First-principles data

Pu2O2S in P-3m1 was studied in DFT (r2SCAN), where its net moment equals 0.0 μB per atom.

olivine LiMgAsO4 was studied in DFT (r2SCAN), where its energy above hull equals 3 meV/atom, its cohesive energy equals 4.69 eV/atom and its density equals 3.75 g/cm³.

Within HSE06 + spin-orbit coupling, electrons in BaY2Si2O7F2 in P-1 is found to have a highest power factor over relaxation time (300 K) of 2.9 ×10¹⁰ W/(m K² s), a highest power factor over relaxation time (600 K) of 6.6 ×10¹⁰ W/(m K² s) and a highest power factor over relaxation time (900 K) of 11 ×10¹⁰ W/(m K² s).

CsCeCuS3 in Cmcm (at 300 K) was studied in r2SCAN+rVV10, where its cubic forces at classical thermal displacements percent of harmonic equals 20, its four phonon percent of heat carrying phonons scattering equals 14 and its tunnelling percent of conductivity equals 5.